{"formula": "non-crystalline In-Ga oxide of metal composition In:Ga = 1:5", "case": "O atom (bonded to 3 Ga; 3.26 Å from the defect) at an O vacancy (charge 0; the missing O was bonded to 1 In and 2 Ga; nearest metals In at 1.5 Å, Ga at 1.8 Å, Ga at 2.5 Å, Ga at 3.4 Å and Ga at 3.7 Å)", "xc": "r²SCAN", "remark": "not checked against measurements; a learned potential made the glass; with the core hole its sign may differ", "initial-state O 1s binding-energy shift (relative to its element's mean in the defect-free film) [eV]": -0.35, "initial-state O 1s binding-energy shift (relative to the same atom without the defect) [eV]": -0.10}